DFT results

Rh2BiSbS2 [P21], (4,4) superlattice; hybrid DFT (HSE06); heat of formation: -0.7 eV atom⁻¹
LaSc2Si [Cmcm]; PET-MAD-S 1.6 (machine-learned potential); heat of formation: -0.5 eV atom⁻¹
SrCo2Ga [Pmmn]; DFT (PBEsol); heat of formation: -0.1 eV atom⁻¹
Ti2Cd [I4/mmm]; mBEEF (remark: doubtful: it includes the strain energy of another functional's geometry); heat of formation: -0.1 eV atom⁻¹